Calculated properties

optB86b-vdW gives the point defect Si(As) in Tl3AsS3 (No. 160) (1 out of 4) a calculated widest gap near the Fermi level of 0.732 eV and a calculated gap between filled and empty levels of 0.000 eV.
PBE+D3(BJ) gives the point defect Te(I) in AuI (No. 138) (6.25% Te-doped, under +3% (001) epitaxial strain) (remark: doubtful: the moment doesn't fit the electron count, so bands are partly filled on this k-mesh) a calculated widest gap near the Fermi level of 1.250 eV and a calculated gap between filled and empty levels of 0.000 eV.
HSE06@PBE gives the point defect Si(Sn)[0] in SnSi3 (No. 115) (32-site supercell) a calculated widest gap near the Fermi level of 0.774 eV and a calculated gap between filled and empty levels of 0.774 eV.
PBEsol predicts that Cu4OSe (No. 215) has a calculated widest gap near the Fermi level of 1.114 eV and a calculated gap between filled and empty levels of 1.114 eV.